Computed values

In$_2$SnTeO$_8$ (Cmmm, orthorhombic), (010) surface, d$_{slab}$ = 7.0 Å
functional: r²SCAN+D3(BJ)
γ$_{surf}$: 0.75 J m⁻²

RuIr (I41/amd), (110) surface, 5.4 Å film
functional: r2SCAN
γ$_{surf}$: 3.15 J m⁻²